Simulation summary

orthorhombic RuCa₂N₃ (Cmce, No. 64); r²SCAN; net magnetic moment μ: 0.00 μB per atom